Formula  Case  Theory  Remark  Distance from B to O (the nearest O among the neighbors of B and of its starting site) [Å]  Distance from B to O (the 2nd to 3rd nearest O among the neighbors of B and of its starting site) [Å]  Distance from B to Zn (the nearest Zn among the neighbors of B and of its starting site) [Å]  Distance from B to Zn (the 2nd nearest Zn among the neighbors of B and of its starting site) [Å]  Distance from B to Zn (the 3rd to 4th nearest Zn among the neighbors of B and of its starting site) [Å]  Distance from B to Zn (the 5th nearest Zn among the neighbors of B and of its starting site) [Å]
wurtzite zinc monoxide  B dopant on an O site (B_O), net charge +3, off-centre B in the optimised geometry, akin to an interstitial with an adjacent vacancy  DFT-PBEsol  from a small supercell, whose images affect the defect strongly  1.39  1.42  2.34  2.70  2.78  4.42